HoCuSb2 in P4/nmm; r2SCAN meta-GGA; root mean square Fermi speed: 0.87 ×10⁶ m/s; coupling weighted logarithmic mean phonon energy: 9.3 meV; coupling weighted root mean square phonon energy: 12 meV; lambda times mean square phonon energy: 62 meV²; phonon energy below which half of lambda lies: 11 meV; highest phonon energy: 22 meV
SrSnP in P4/nmm; PBEsol+SOC; root mean square Fermi speed: 0.80 ×10⁶ m/s; coupling weighted logarithmic mean phonon energy: 9.4 meV; coupling weighted root mean square phonon energy: 13 meV; lambda times mean square phonon energy: 77 meV²; phonon energy below which half of lambda lies: 8.9 meV; highest phonon energy: 46 meV
Heusler DyAg2In; r2SCAN meta-GGA; root mean square Fermi speed: 0.75 ×10⁶ m/s; coupling weighted logarithmic mean phonon energy: 7.6 meV; coupling weighted root mean square phonon energy: 9.9 meV; lambda times mean square phonon energy: 39 meV²; phonon energy below which half of lambda lies: 7.1 meV; highest phonon energy: 18 meV
Rh3Pb2Se2 in R-3m; r2SCAN meta-GGA; root mean square Fermi speed: 0.35 ×10⁶ m/s; coupling weighted logarithmic mean phonon energy: 9.8 meV; coupling weighted root mean square phonon energy: 14 meV; lambda times mean square phonon energy: 87 meV²; phonon energy below which half of lambda lies: 8.2 meV; highest phonon energy: 33 meV
WPt2 in Immm; PBEsol+SOC; root mean square Fermi speed: 0.57 ×10⁶ m/s; coupling weighted logarithmic mean phonon energy: 16 meV; coupling weighted root mean square phonon energy: 16 meV; lambda times mean square phonon energy: 120 meV²; phonon energy below which half of lambda lies: 16 meV; highest phonon energy: 25 meV
NiAs-type AuSn; r2SCAN meta-GGA; root mean square Fermi speed: 1.23 ×10⁶ m/s; coupling weighted logarithmic mean phonon energy: 6.7 meV; coupling weighted root mean square phonon energy: 8.8 meV; lambda times mean square phonon energy: 42 meV²; phonon energy below which half of lambda lies: 5.6 meV; highest phonon energy: 21 meV
LaGe in Cmcm; r2SCAN meta-GGA; root mean square Fermi speed: 0.38 ×10⁶ m/s; coupling weighted logarithmic mean phonon energy: 13 meV; coupling weighted root mean square phonon energy: 14 meV; lambda times mean square phonon energy: 98 meV²; phonon energy below which half of lambda lies: 13 meV; highest phonon energy: 22 meV
B2 RuAl; r2SCAN meta-GGA; root mean square Fermi speed: 0.65 ×10⁶ m/s; coupling weighted logarithmic mean phonon energy: 20 meV; coupling weighted root mean square phonon energy: 23 meV; lambda times mean square phonon energy: 200 meV²; phonon energy below which half of lambda lies: 18 meV; highest phonon energy: 45 meV
Ti6ON2 in P-31m; r2SCAN meta-GGA; root mean square Fermi speed: 0.27 ×10⁶ m/s; coupling weighted logarithmic mean phonon energy: 30 meV; coupling weighted root mean square phonon energy: 37 meV; lambda times mean square phonon energy: 580 meV²; phonon energy below which half of lambda lies: 30 meV; highest phonon energy: 72 meV
LaSn2 in Cmmm; r2SCAN meta-GGA; root mean square Fermi speed: 0.64 ×10⁶ m/s; coupling weighted logarithmic mean phonon energy: 8.4 meV; coupling weighted root mean square phonon energy: 10 meV; lambda times mean square phonon energy: 58 meV²; phonon energy below which half of lambda lies: 8.7 meV; highest phonon energy: 20 meV
Ba2NiSi3 in P-62m; r2SCAN meta-GGA; root mean square Fermi speed: 0.40 ×10⁶ m/s; coupling weighted logarithmic mean phonon energy: 14 meV; coupling weighted root mean square phonon energy: 22 meV; lambda times mean square phonon energy: 190 meV²; phonon energy below which half of lambda lies: 12 meV; highest phonon energy: 60 meV
SrPtSi3 in I4mm; PBEsol+SOC; root mean square Fermi speed: 0.68 ×10⁶ m/s; coupling weighted logarithmic mean phonon energy: 22 meV; coupling weighted root mean square phonon energy: 28 meV; lambda times mean square phonon energy: 330 meV²; phonon energy below which half of lambda lies: 24 meV; highest phonon energy: 49 meV
LaZn3Ge in Cmcm; r2SCAN meta-GGA; root mean square Fermi speed: 0.73 ×10⁶ m/s; coupling weighted logarithmic mean phonon energy: 12 meV; coupling weighted root mean square phonon energy: 15 meV; lambda times mean square phonon energy: 85 meV²; phonon energy below which half of lambda lies: 13 meV; highest phonon energy: 29 meV
Ba3BiO in Pm-3m; PBEsol+SOC; root mean square Fermi speed: 0.50 ×10⁶ m/s; coupling weighted logarithmic mean phonon energy: 9.7 meV; coupling weighted root mean square phonon energy: 13 meV; lambda times mean square phonon energy: 68 meV²; phonon energy below which half of lambda lies: 8.9 meV; highest phonon energy: 36 meV
TaW in Cmmm; r2SCAN meta-GGA; root mean square Fermi speed: 0.71 ×10⁶ m/s; coupling weighted logarithmic mean phonon energy: 15 meV; coupling weighted root mean square phonon energy: 18 meV; lambda times mean square phonon energy: 140 meV²; phonon energy below which half of lambda lies: 17 meV; highest phonon energy: 26 meV
Zr2CuSb3 in P-4m2; PBEsol+SOC; root mean square Fermi speed: 0.40 ×10⁶ m/s; coupling weighted logarithmic mean phonon energy: 13 meV; coupling weighted root mean square phonon energy: 15 meV; lambda times mean square phonon energy: 98 meV²; phonon energy below which half of lambda lies: 12 meV; highest phonon energy: 26 meV
ThPd2Ge2 in I4/mmm; r2SCAN meta-GGA; root mean square Fermi speed: 0.66 ×10⁶ m/s; coupling weighted logarithmic mean phonon energy: 10 meV; coupling weighted root mean square phonon energy: 13 meV; lambda times mean square phonon energy: 84 meV²; phonon energy below which half of lambda lies: 9.0 meV; highest phonon energy: 32 meV
PtTe in R-3m; r2SCAN meta-GGA; root mean square Fermi speed: 0.83 ×10⁶ m/s; coupling weighted logarithmic mean phonon energy: 9.3 meV; coupling weighted root mean square phonon energy: 12 meV; lambda times mean square phonon energy: 64 meV²; phonon energy below which half of lambda lies: 9.0 meV; highest phonon energy: 22 meV
Rh3Te8 in R-3; PBEsol+SOC; root mean square Fermi speed: 0.40 ×10⁶ m/s; coupling weighted logarithmic mean phonon energy: 13 meV; coupling weighted root mean square phonon energy: 15 meV; lambda times mean square phonon energy: 91 meV²; phonon energy below which half of lambda lies: 13 meV; highest phonon energy: 27 meV
In3Se2 in R-3m; r2SCAN meta-GGA; root mean square Fermi speed: 0.77 ×10⁶ m/s; coupling weighted logarithmic mean phonon energy: 9.2 meV; coupling weighted root mean square phonon energy: 11 meV; lambda times mean square phonon energy: 59 meV²; phonon energy below which half of lambda lies: 9.7 meV; highest phonon energy: 18 meV
Sc2Pt in Pnma; PBEsol+SOC; root mean square Fermi speed: 0.15 ×10⁶ m/s; coupling weighted logarithmic mean phonon energy: 12 meV; coupling weighted root mean square phonon energy: 18 meV; lambda times mean square phonon energy: 150 meV²; phonon energy below which half of lambda lies: 12 meV; highest phonon energy: 34 meV
LaPd4In2 in I4/mmm; r2SCAN meta-GGA; root mean square Fermi speed: 0.68 ×10⁶ m/s; coupling weighted logarithmic mean phonon energy: 10 meV; coupling weighted root mean square phonon energy: 12 meV; lambda times mean square phonon energy: 54 meV²; phonon energy below which half of lambda lies: 9.5 meV; highest phonon energy: 27 meV
Ir4SiP in P4/mmm; PBEsol+SOC; root mean square Fermi speed: 0.68 ×10⁶ m/s; coupling weighted logarithmic mean phonon energy: 17 meV; coupling weighted root mean square phonon energy: 23 meV; lambda times mean square phonon energy: 210 meV²; phonon energy below which half of lambda lies: 17 meV; highest phonon energy: 51 meV
YIrSi3 in I4mm; r2SCAN meta-GGA; root mean square Fermi speed: 0.69 ×10⁶ m/s; coupling weighted logarithmic mean phonon energy: 20 meV; coupling weighted root mean square phonon energy: 27 meV; lambda times mean square phonon energy: 300 meV²; phonon energy below which half of lambda lies: 16 meV; highest phonon energy: 57 meV
Hf3Ge2 in P4/mbm; PBEsol+SOC; root mean square Fermi speed: 0.34 ×10⁶ m/s; coupling weighted logarithmic mean phonon energy: 14 meV; coupling weighted root mean square phonon energy: 16 meV; lambda times mean square phonon energy: 110 meV²; phonon energy below which half of lambda lies: 14 meV; highest phonon energy: 31 meV
Y2RuAl4Ge2 in I4/mmm; r2SCAN meta-GGA; root mean square Fermi speed: 0.48 ×10⁶ m/s; coupling weighted logarithmic mean phonon energy: 20 meV; coupling weighted root mean square phonon energy: 24 meV; lambda times mean square phonon energy: 230 meV²; phonon energy below which half of lambda lies: 21 meV; highest phonon energy: 52 meV
YScPd in Pnma; r2SCAN meta-GGA; root mean square Fermi speed: 0.21 ×10⁶ m/s; coupling weighted logarithmic mean phonon energy: 11 meV; coupling weighted root mean square phonon energy: 15 meV; lambda times mean square phonon energy: 98 meV²; phonon energy below which half of lambda lies: 11 meV; highest phonon energy: 28 meV
1T-TiTe2 in P-3m1; PBEsol+SOC; root mean square Fermi speed: 0.45 ×10⁶ m/s; states of both spins at Fermi level: 0.53 per eV per atom; electron phonon coupling lambda: 0.37; transport electron phonon coupling: 0.47; phonon energy below which half of the transport coupling lies: 16 meV; phonon energy below which half of the resistivity at 77 K lies: 15 meV
Y2HfN3 in P-3m1; r2SCAN meta-GGA; root mean square Fermi speed: 0.88 ×10⁶ m/s; coupling weighted logarithmic mean phonon energy: 35 meV; coupling weighted root mean square phonon energy: 44 meV; lambda times mean square phonon energy: 740 meV²; phonon energy below which half of lambda lies: 50 meV; highest phonon energy: 71 meV
Rh6SnSb in Fm-3m; PBEsol+SOC; root mean square Fermi speed: 0.28 ×10⁶ m/s; coupling weighted logarithmic mean phonon energy: 16 meV; coupling weighted root mean square phonon energy: 18 meV; lambda times mean square phonon energy: 140 meV²; phonon energy below which half of lambda lies: 17 meV; highest phonon energy: 30 meV
La3Mg3Pt2Cu in P-62m; PBEsol+SOC; root mean square Fermi speed: 0.32 ×10⁶ m/s; coupling weighted logarithmic mean phonon energy: 11 meV; coupling weighted root mean square phonon energy: 13 meV; lambda times mean square phonon energy: 86 meV²; phonon energy below which half of lambda lies: 10 meV; highest phonon energy: 32 meV
Pt5TlSi in P4/mmm; PBEsol+SOC; root mean square Fermi speed: 0.40 ×10⁶ m/s; coupling weighted logarithmic mean phonon energy: 9.8 meV; coupling weighted root mean square phonon energy: 14 meV; lambda times mean square phonon energy: 69 meV²; phonon energy below which half of lambda lies: 9.3 meV; highest phonon energy: 46 meV